Calculated properties

Crystal & System & Method & Remark & Result \\
\hline
bare a-InGaZnO4 surface & surface Ga atom (bonded to 3 O, and to C of the adsorbate; 1.2 Å below the adsorbate-free surface's top heavy atom) beside intact adsorbed CF2, at a coverage of 0.86/nm² & HSE06 ΔSCF on r2SCAN+rVV10 geometries & its lab check passed, but had no case like this; one small patch, and a learned potential made the glass; its calibration, in a metal, may not carry over; at best metastable, as a reacted form is lower; a bond of the surface opens & BE(Ga 2p3/2) relative to E_vac of the surface prior to adsorption (single-line experimental calibration) 1123.46 eV \\
clean β-Ga2O3(010) slab & surface Ga atom (bonded to 3 O, and to O of the adsorbate; 0.1 Å below the adsorbate-free surface's top heavy atom; Ga-O 1.76 to 1.87 Å, Ga-adsorbate O 1.92 Å) beside reacted acetic acid (split into C2H3O2 (on Ga) and H (on O)), at a coverage of 0.73/nm² & HSE06 ΔSCF on r2SCAN+rVV10 geometries & its lab check passed, but had no case like this; the surface is metastable, as it has a lower form; its calibration, in a metal, may not carry over; other products may be lower & BE(Ga 2p3/2) relative to E_vac of the surface prior to adsorption (single-line experimental calibration) 1123.09 eV \\
pristine GaN(10-10) & surface Ga atom (bonded to 3 N, and to Cl of the adsorbate; 0.1 Å above the adsorbate-free surface's top heavy atom) beside reacted BCl3 (split into BCl2 (on N) and Cl (on Ga)), at a coverage of 1.01/nm² & HSE06 ΔSCF on r2SCAN+rVV10 geometries & its lab check passed, but had no case like this; its calibration, in a metal, may not carry over; other products may be lower & BE(Ga 2p3/2) relative to E_vac of the surface prior to adsorption (single-line experimental calibration) 1121.52 eV \\
pristine NiAl(110) & Ga atom (in Cl2Ga; bonded to 2 Cl, and to 2 Ni of the surface) of reacted GaCl3 (split into Cl2Ga (on Al and Ni) and Cl (on Al and Ni)), at a coverage of 1.08/nm² & RPBE ΔSCF on r2SCAN+rVV10 geometries & its lab check passed, but had no case like this; its calibration, in a metal, may not carry over; other products may be lower & BE(Ga 2p3/2) relative to the Fermi edge with single-line experimental calibration 1117.13 eV \\
α-cristobalite SiO2(101) with 4.9 single silanols per nm² & Ga atom (bonded to 3 Cl, and to O of the surface) of intact adsorbed GaCl3, coverage 0.61 per nm² & r2SCAN ΔSCF on r2SCAN+rVV10 geometries & its lab check passed, but had no case like this; its calibration, in a metal, may not carry over & BE(Ga 2p3/2) relative to E_vac of the surface prior to adsorption (single-line experimental calibration) 1124.60 eV \\
gaseous tris(tert-butyl)gallium (Ga(tBu)3) & Ga atom (bonded to 3 C), isolated molecule & RPBE ΔSCF on r2SCAN+rVV10 geometries & its lab check passed, but lacked some of these elements; its calibration, in a metal, may not carry over & vacuum-referenced Ga 2p3/2 core-level binding energy calibrated against one experimental peak 1122.36 eV \\
uncovered (111) face of copper & Ga atom (bonded to 3 C, and to 3 Cu of the surface) of intact adsorbed GaEt3, at a coverage of 1.14/nm² & RPBE ΔSCF on r2SCAN+rVV10 geometries & its lab check passed, but had no case like this; its calibration, in a metal, may not carry over & BE(Ga 2p3/2) relative to the Fermi edge with single-line experimental calibration 1115.54 eV \\
O/TiN(111) (1 ML in bulk-continuation N sites, 1/3 of the O present as OH) & Ga atom (bonded to 3 C, and to O of the surface) of intact adsorbed GaEt3, at a coverage of 1.08/nm² & r2SCAN ΔSCF on r2SCAN+rVV10 geometries & its lab check passed, but had no case like this; an idealized termination; its calibration, in a metal, may not carry over; the hole is probably overscreened in this small cell & BE(Ga 2p3/2) relative to the Fermi edge with single-line experimental calibration 1116.66 eV \\